Calculations on TaNbVO₆ in Cm (120° spin spiral) with hybrid DFT (HSE06) (remark: doubtful: the k-mesh, or the interpolation on it, may be too coarse) yield an energy relative to the ferromagnetically initialized solution of 1.908 meV per V atom.
With OFR2, we obtain for HfV in Pm3̄m (uudd state) (remark: doubtful) an energy relative to the ferromagnetically initialized solution of -86.82 meV per V atom.